1. amorphous HfO2 with 6.7 OH per 100 Å² of surface, reaction O-H* + MoO2Cl2 → O-MoO2Cl* + HCl at a full inhibitor layer of (dimethylamino)trimethylsilane (bound by SiMe3(NMe2) + H* → SiC3H9* + C2H7N; 2.5 per nm²), cell footprint 1.19 nm²: HSE06-D3(BJ)//r2SCAN+rVV10 (remark: not checked against measurements; one patch of a glass that a learned potential made) reaction energy between isolated reactants and isolated products -0.64 eV
2. AlH3Br(ads) → AlH3(ads) + Br(ads) on Al-terminated Al3Ta(110): optB88-vdW//rev-vdW-DF2 (remark: this method puts whole depositions too far uphill) ΔEr (each adsorbed species calculated separately) -0.11 eV
3. the reaction chd* → cyclo[CH2CHCHCHCHCH]* + H* on Si-terminated C54-TiSi2(111), chd: 1,3-cyclohexadiene: RPBE//rev-vdW-DF2 (remark: not checked against measurements) ΔEr (each adsorbed species calculated separately) 0.17 eV
4. H-passivated Si(001)-2×1, except at the reaction site, with a single subsurface P atom just below that site, reaction Cl* + H* → HCl(g) (recombinative desorption) at neighbouring atoms of two dimers in one row (Si-Cl and Si-H), cell cross-section 2.36 nm² parallel to the surface: HSE06-D3(BJ)//r2SCAN+rVV10 (remark: not checked against measurements; its electronic state is in doubt) reaction energy to the separated products 2.13 eV, E_rxn, adsorbed final state, no desorption 1.95 eV